Calculations on rhombohedral InSiTe3 (R-3) with r²SCAN+rVV10 yield an electron effective mass m* of 0.33 m_0.

With mTASK, we obtain for hexagonal NaBrCl2 (P63/mmc) an electron effective mass m* of 1.00 m_0.

With rev-vdW-DF2, we obtain for monoclinic CaAu2GeSe2Te2 (C2) (remark: doubtful: it relaxed to a cell whose proportions differ from the given one's by over 8%) an electron effective mass m* of 0.28 m_0.

With mBJ, we obtain for La3YO8 (Cm) an electron effective mass m* of 3.76 m_0.

With DFT (LDA), we obtain for tetragonal Al4ScP5 (I-4) (remark: doubtful) an electron effective mass m* of 0.60 m_0.

With LDA+U, we obtain for PtPbF6 (R-3) an electron effective mass m* of 1.07 m_0.

With r²SCAN+D3(BJ), we obtain for FrLuO2 (P63/mmc) an electron effective mass m* of 0.39 m_0.

Calculations on tetragonal MgPbSSe (P-4m2) with HISS+SOC yield an electron effective mass m* of 0.49 m_0.

With DFT (r2SCAN), we obtain for LiNaCl2 (I-42d) an electron effective mass m* of 0.49 m_0.

With DFT (PBEsol), we obtain for Lu3Y2GaN6 (P-6m2) (remark: doubtful) an electron effective mass m* of 0.44 m_0.

Calculations on Be2Si2PBi3 (C2) with r²SCAN+D4 yield an electron effective mass m* of 0.33 m_0.

Calculations on monoclinic MgB2O4 (magnesium metaborate) (C2/c) with r²SCAN+rVV10 yield an electron effective mass m* of 0.55 m_0.

Calculations on monoclinic MgCdSSe (Pm) with DFT (PBEsol) yield an electron effective mass m* of 0.17 m_0.

Calculations on ScGa2AlN4 (I-4) with DFT (r2SCAN) yield an electron effective mass m* of 0.40 m_0.

With DFT (PBEsol), we obtain for Pb2AlNbO6 (Pmm2) (remark: doubtful) an electron effective mass m* of 1.21 m_0.

Calculations on rhombohedral Ag5H4F (R-3m) with DFT (r2SCAN) yield an electron effective mass m* of 0.08 m_0.

Calculations on rhombohedral Ga4ZnAs4S (R3m) with GAM (remark: doubtful: the gap is so narrow that the bands may be inverted) yield an electron effective mass m* of 0.03 m_0.

Calculations on Ti4Pt4Sn3Si (Amm2) with DFT (PBEsol) (remark: doubtful) yield an electron effective mass m* of 0.62 m_0.

With TASK, we obtain for CsRbSrTe2O8 (R3m) an electron effective mass m* of 0.68 m_0.

With r²SCAN+D3(BJ), we obtain for triclinic SnSc2Si3O11 (P1) an electron effective mass m* of 0.79 m_0.

With EV93, we obtain for Cd2HfO4 (C2/m) an electron effective mass m* of 0.32 m_0.

Calculations on orthorhombic AgLiS (Cmme) with DFT (PBEsol) yield an electron effective mass m* of 0.41 m_0.

Calculations on AsFCl2 (Cm) with TASK yield an electron effective mass m* of 1.23 m_0.

Calculations on tetragonal VNO5 (P4/nmm) with BEEF-vdW yield an electron effective mass m* of 2.87 m_0.

With optB88-vdW, we obtain for Na2HfCl4Br2 (I4/m) an electron effective mass m* of 2.43 m_0.

With DFT (LDA), we obtain for rhombohedral Al4CdAs4Se (R3m) (remark: doubtful) an electron effective mass m* of 0.34 m_0.

With optB88-vdW, we obtain for cubic RuCa2H6 (Fm-3m) (in the unit cell of Sr2RuH6) an electron effective mass m* of 0.75 m_0.

With TASK, we obtain for monoclinic GaInS2 (C2/c) an electron effective mass m* of 0.30 m_0.

With LMBJ, we obtain for tetragonal ZnMgNa2As2 (P-4m2) an electron effective mass m* of 0.18 m_0.

With DFT (r2SCAN), we obtain for monoclinic MnNb2O6 (manganese(II) niobate) (C2/m) an electron effective mass m* of 1.35 m_0.

With N12, we obtain for rhombohedral Ba4TeSe3 (R-3m) an electron effective mass m* of 0.42 m_0.

With DFT (PBEsol), we obtain for monoclinic CuAu2FrSe2 (C2/m) an electron effective mass m* of 0.32 m_0.